Simulation summary

| formula | space group | functional | bulk elastic modulus [GPa] |
|---|---|---|---|
| VW2Co | P4/mmm | DFT (PBEsol) | 272 |
| Y3MgNi2Rh3 | I4mm | r2SCAN meta-GGA | 106 |